VZrO4 (P21/c) | r²SCAN+U | m_e* 1.40 m_0
K3CuTe2 (R-3c) | r²SCAN+rVV10 | m_e* 0.35 m_0
GaRuSbO6 (P42nm) | r2SCAN | m_e* 4.00 m_0
C2H6ClCuSe (P21/c) | r²SCAN+rVV10 | m_e* 1.70 m_0
C13H22O4 (P-1) | r²SCAN+rVV10 | m_e* 2.50 m_0
Na2BSO4F3 (P-1) | r2SCAN | m_e* 0.59 m_0
PdNi3Mg3O8 (R-3m) | r²SCAN+U | m_e* 0.94 m_0
WCa2Na3O6 (C2/m) | r²SCAN+U | m_e* 4.60 m_0